DFT results

Within r2SCAN+rVV10, the band of the antisymmetric In-O stretch of OH bonded to In (one mode per cell) at the reacting site before the step In-O-H* + HfCl4 → In-O-HfCl3* + HCl (earlier: InMe3 binds at O-H and loses Me as CH4, then H2O replaces the grafted group's Me with OH, releasing CH4 (twice)) on OH-terminated α-cristobalite SiO2(101) with 4.9 single Si-OH groups per nm² (supercell cross-section 1.6 nm²) (remark: not checked against measurements) is found to have an IR band intensity per simulation cell (electric field along the surface normal) of 1.3 km/mol.

Within rev-vdW-DF2, the band of the rock of NH2 bonded to Si (the higher in wavenumber of 2 such; one mode per cell) at the reacting site before the step N-H* + SiMe3(NMe2) → N-SiMe3* + HNMe2 on amorphous Si3N4 surface terminated with 4.3 NH2 and 4.3 NH groups per nm² (supercell cross-section 1.2 nm²) (remark: not checked against measurements; one small patch, and a learned potential made the glass) is found to have an IR band intensity per simulation cell (electric field along the surface normal) of 4.5 km/mol.

Within DFT-PBEsol, the band of the N-C stretch of CH2 bonded to C and N (mixed with the C-C stretch of CH3 bonded to C; the lower in wavenumber of 2 such; one mode per cell) at the reacting site after the step Si-H* + Hf(NEtMe)4 → Si-Hf(NEtMe)3* + HNEtMe on Si(100)-(2×1):H with one H bonded to each Si of every dimer (supercell cross-section 1.2 nm²) (remark: not checked against measurements; the product may have lower forms; rough, from few k-points) is found to have an IIR per cell (in-plane, x + y) of 53 km/mol.